DFT results

crystal & space group & system & theory & γ$_{surf}$ [J m⁻²] \\
\hline
O$_{3}$TlV(100) surface & Pbcm & - & r²SCAN+rVV10 & 0.4 \\
Sr4Zn3Si20 & Pm-3n & (110) surface & r2SCAN & 1.0 \\